Simulation summary

Q: What does DFT (r2SCAN) give for Co2MgGe2 (I4/mmm, tetragonal)?
A: The bulk modulus B_0 is 127 GPa.

Task: estimate the DFT (r2SCAN) result for CuY3O5 (P21/m, monoclinic).
Answer: ρ_calc 4.96 g/cm^3, E_compound − E_competing phases 31 meV/atom and E_coh per atom 6.67 eV atom⁻¹